Calculated properties

amorphous oxide with a metal composition of In:Ga:Zn = 1:2:1, In atom (bonded to 6 O; 3.89 Å from the defect) at interstitial H (charge -1; as H on metal; nearest metals Zn at 1.6 Å, Ga at 1.8 Å, In at 3.1 Å, Ga at 3.2 Å and Ga at 3.2 Å) by LAK on r2SCAN geometries (remark: such values missed their lab check, which had only other elements; a learned potential made the glass; usually not the lowest form at this charge; the sign means little, as η is near 1) => ¹¹⁵In quadrupolar coupling constant C_Q 175 MHz